Calculated properties

Compound & Case & Method & Remark & Isotropic ¹⁷O hyperfine constant A_iso [MHz] & Electron–nuclear dipolar coupling constant T for ¹⁷O (A∥ = A_iso + 2T) [MHz] \\
\hline
cubic yttria & Ti replacing Y (Ti_Y), charge +2, spin 1/2, on the Y site with 6 O at a mean 2.28 Å, about C1 symmetry, nucleus: O with 1 Ti at 1.96 Å and 3 Y at 2.39 to 2.53 Å, 2.94 Å from the atom with the most spin & r²SCAN on HSE06 geometries & in a test radical the isotropic part was over 25% off the all-electron value & -6.62 & -7.97 \\